First-principles data

compound & space group & system & method & result & experimental value \\
\hline
SmOH & R$\bar{3}$m, No. 166 & - & DFT-PBEsol & volumetric mass density 7.014 g/cm3; mean nearest-neighbour (NN) spacing 2.312 Å; unit cell dimension a 3.832 Å; lattice parameter c 18.70 Å; average distance from the H site to its 10 nearest neighbors 2.555 Å & - \\
K$_{2}$HgSnS$_{2}$Te$_{2}$ & Fmm2, No. 42 & - & DFT-r2SCAN & volumetric mass density 3.959 g/cm3; mean nearest-neighbour (NN) spacing 2.701 Å; unit cell dimension a 8.444 Å; unit cell dimension b 9.109 Å; lattice parameter c 15.64 Å; average distance from the K site to its 4 nearest neighbors 3.246 Å & - \\
RuRhCo6 & Pmm2 & - & DFT-PBEsol & volumetric mass density 10.29 g/cm3; mean nearest-neighbour (NN) spacing 2.447 Å; unit cell dimension a 2.550 Å; unit cell dimension b 7.990 Å; lattice parameter c 4.415 Å; average distance from the Rh site to its 12 nearest neighbors 2.548 Å & - \\
MgZn$_{3}$Se$_{4}$ & Cm, No. 8 & - & DFT-HSE06 & volumetric mass density 4.644 g/cm3; mean nearest-neighbour (NN) spacing 2.480 Å; unit cell dimension a 15.09 Å; unit cell dimension b 4.073 Å; lattice parameter c 7.059 Å; ∠(a, c) of the conventional cell 117.8 degrees & - \\
Zr$_{4}$NO & Pmmm, No. 47 & - & DFT-r2SCAN & volumetric mass density 6.797 g/cm3; mean nearest-neighbour (NN) spacing 2.238 Å & - \\
Pb$_{5}$Se$_{4}$Te & I4/m, No. 87 & - & DFT-r2SCAN & volumetric mass density 8.033 g/cm3; mean nearest-neighbour (NN) spacing 3.070 Å; unit cell dimension a 9.870 Å; lattice parameter c 6.279 Å; average distance from the Pb site to its 6 nearest neighbors 3.128 Å & - \\
Nb$_{5}$W$_{2}$ & R$\bar{3}$m, No. 166 & - & DFT-r2SCAN & volumetric mass density 11.40 g/cm3; mean nearest-neighbour (NN) spacing 2.768 Å; unit cell dimension a 4.614 Å; lattice parameter c 19.72 Å; average distance from the Nb site to its 8 nearest neighbors 2.832 Å & - \\
Ca$_{2}$Zn$_{4}$AlSi$_{3}$ & C222, No. 21 & - & DFT-PBEsol & volumetric mass density 4.252 g/cm3; mean nearest-neighbour (NN) spacing 2.586 Å; unit cell dimension b 10.95 Å; average distance from the Si site to its 8 nearest neighbors 2.682 Å & - \\
V3Co & Pm-3n & -2% biaxial strain in the (110) plane & DFT-r2SCAN & volumetric mass density 7.327 g/cm3; mean nearest-neighbour (NN) spacing 2.350 Å; shortest V nearest-neighbour distance 2.262 Å; maximum distance from V to its first-shell neighbors 2.844 Å; lattice strain Δd/d$_{0}$ of the (110) planes 1.653 % & - \\
Cu$_{2}$HgGeTe$_{4}$ & Ama2, No. 40 & - & DFT-r2SCAN & volumetric mass density 6.525 g/cm3; mean nearest-neighbour (NN) spacing 2.593 Å; unit cell dimension a 8.763 Å; unit cell dimension b 8.666 Å; lattice parameter c 12.21 Å & Cu2HgGeTe4 (stannite, I-42m): density = 6.783 g/cm³ (300 K, X-ray) \\
NpFe$_{2}$Si$_{2}$ & I4/mmm, No. 139 & - & DFT-PBEsol & volumetric mass density 9.491 g/cm3; mean nearest-neighbour (NN) spacing 2.401 Å; unit cell dimension a 3.907 Å; lattice parameter c 9.283 Å; average distance from the Fe site to its 4 nearest neighbors 2.247 Å & a = 3.87 Å (ThCr2Si2 type) \\
Cd2BiSbO6 & R-3 & - & DFT-r2SCAN & volumetric mass density 7.567 g/cm3; mean nearest-neighbour (NN) spacing 2.082 Å; unit cell dimension a 5.626 Å; lattice parameter c 15.65 Å; average distance from the Cd site to its 3 nearest neighbors 2.210 Å & - \\
Ba4Zn6TlSiSn8 & I-42m & - & DFT-r2SCAN & volumetric mass density 6.628 g/cm3; mean nearest-neighbour (NN) spacing 2.930 Å; average distance from the Si site to its 4 nearest neighbors 2.705 Å & - \\
CoRh & P-3m1 & - & DFT-r2SCAN & volumetric mass density 10.71 g/cm3; mean nearest-neighbour (NN) spacing 2.503 Å; unit cell dimension a 2.636 Å; lattice parameter c 8.341 Å; average distance from the Rh site to its 12 nearest neighbors 2.649 Å & - \\
Ni$_{6}$Ag$_{2}$SnPb$_{11}$ & Pm, No. 6 & - & DFT-r2SCAN & volumetric mass density 11.01 g/cm3; mean nearest-neighbour (NN) spacing 2.735 Å; unit cell dimension a 7.747 Å; unit cell dimension b 4.432 Å; lattice parameter c 13.27 Å; ∠(a, c) of the conventional cell 101.0 degrees & - \\
Ba$_{2}$LuWO$_{6}$ & P4/mmm, No. 123 & P4/mmm chemical order, 33% hetero-pairs & DFT-r2SCAN & volumetric mass density 8.256 g/cm3; mean nearest-neighbour (NN) spacing 2.195 Å & - \\
MnPt2Co3 & C2/m & - & DFT-PBEsol & volumetric mass density 13.91 g/cm3; mean nearest-neighbour (NN) spacing 2.563 Å; unit cell dimension a 8.228 Å; unit cell dimension b 3.670 Å; lattice parameter c 5.188 Å; ∠(a, c) of the conventional cell 108.6 degrees & - \\
Sc$_{2}$Al$_{3}$SiGe & P$\bar{1}$, No. 2 & P$\bar{1}$ chemical order, 0% hetero-pairs & DFT-r2SCAN & volumetric mass density 3.733 g/cm3; mean nearest-neighbour (NN) spacing 2.577 Å; unit cell dimension a 5.221 Å; unit cell dimension b 7.530 Å; lattice parameter c 7.531 Å & - \\
Ti3RuZn2 & I4/mmm & I4/mmm order with 56% unlike pairs & DFT-r2SCAN & volumetric mass density 6.936 g/cm3; mean nearest-neighbour (NN) spacing 2.673 Å; unit cell dimension a 4.406 Å; lattice parameter c 18.52 Å & - \\
Pt$_{2}$In & P6$_{3}$/mmc, No. 194 & - & DFT-r2SCAN & volumetric mass density 16.53 g/cm3; mean nearest-neighbour (NN) spacing 2.695 Å; unit cell dimension a 4.547 Å; lattice parameter c 5.667 Å; mean first-shell distance at the Pt site 2.916 Å & - \\
ZrSi$_{4}$C$_{5}$ & P3m1, No. 156 & - & DFT-r2SCAN & volumetric mass density 3.819 g/cm3; mean nearest-neighbour (NN) spacing 1.919 Å; unit cell dimension a 3.159 Å; lattice parameter c 13.27 Å; average distance from the Zr site to its 4 nearest neighbors 2.128 Å & - \\
In$_{2}$PAs & P$\bar{4}$m2, No. 115 & - & DFT-r2SCAN & volumetric mass density 5.144 g/cm3; mean nearest-neighbour (NN) spacing 2.594 Å; unit cell dimension a 4.249 Å; lattice parameter c 12.00 Å; average distance from the In site to its 4 nearest neighbors 2.601 Å & - \\
C$_{4}$H$_{5}$N$_{3}$Te & P$\bar{1}$, No. 2 & - & r2SCAN+D3(BJ) & volumetric mass density 2.489 g/cm3; mean nearest-neighbour (NN) spacing 1.204 Å; unit cell dimension a 6.472 Å; unit cell dimension b 6.779 Å; lattice parameter c 7.415 Å; average distance from the Te site to its 2 nearest neighbors 2.135 Å & - \\
Au2Cu2SnBi & Cmcm & - & DFT-r2SCAN & volumetric mass density 12.24 g/cm3; mean nearest-neighbour (NN) spacing 2.692 Å; unit cell dimension a 6.005 Å; unit cell dimension b 12.76 Å; lattice parameter c 6.010 Å & - \\
V2Pd2GeSi & Pmc21 & - & DFT-r2SCAN & volumetric mass density 7.955 g/cm3; mean nearest-neighbour (NN) spacing 2.460 Å; unit cell dimension a 3.850 Å; unit cell dimension b 7.429 Å; lattice parameter c 6.065 Å; average distance from the V site to its 13 nearest neighbors 2.855 Å & - \\
TbMnSb$_{2}$ & P4/nmm, No. 129 & - & DFT-PBEsol & volumetric mass density 8.501 g/cm3; mean nearest-neighbour (NN) spacing 2.869 Å; unit cell dimension a 4.245 Å; lattice parameter c 9.917 Å; average distance from the Tb site to its 12 nearest neighbors 3.226 Å & - \\
Pd$_{8}$Cd & I4/mmm, No. 139 & - & DFT-r2SCAN & volumetric mass density 11.55 g/cm3; mean nearest-neighbour (NN) spacing 2.772 Å; unit cell dimension a 8.400 Å; lattice parameter c 3.928 Å; average distance from the Cd site to its 12 nearest neighbors 2.806 Å & - \\
MgZrPd$_{2}$ & I$\bar{4}$m2, No. 119 & - & DFT-r2SCAN & volumetric mass density 7.760 g/cm3; mean nearest-neighbour (NN) spacing 2.818 Å; unit cell dimension a 6.546 Å; lattice parameter c 13.12 Å & - \\
Li3VTe4 & P-43m & - & DFT-HSE06 & volumetric mass density 3.357 g/cm3; mean nearest-neighbour (NN) spacing 2.593 Å; unit cell dimension a 6.604 Å; average distance from the Li site to its 4 nearest neighbors 2.759 Å & - \\
W$_{2}$ZrS$_{5}$Te & Cm, No. 8 & - & HSE06+D3 & volumetric mass density 6.531 g/cm3; mean nearest-neighbour (NN) spacing 2.447 Å; unit cell dimension a 16.14 Å; unit cell dimension b 3.319 Å; lattice parameter c 7.705 Å; ∠(a, c) of the conventional cell 113.1 degrees & - \\
K$_{3}$MnCl$_{5}$ & I4/mcm, No. 140 & - & DFT-r2SCAN & volumetric mass density 2.285 g/cm3; mean nearest-neighbour (NN) spacing 2.721 Å; unit cell dimension a 8.419 Å; lattice parameter c 14.33 Å; mean first-shell distance at the K site 3.357 Å & - \\
TiReCo$_{4}$ & F$\bar{4}$3m, No. 216 & - & DFT-r2SCAN & volumetric mass density 10.69 g/cm3; mean nearest-neighbour (NN) spacing 2.475 Å; unit cell dimension a 6.634 Å; average distance from the Re site to its 16 nearest neighbors 2.781 Å & - \\